Simulation summary

- BeSe (P63/mmc): r²SCAN+rVV10 net spin moment 0.0 μB/atom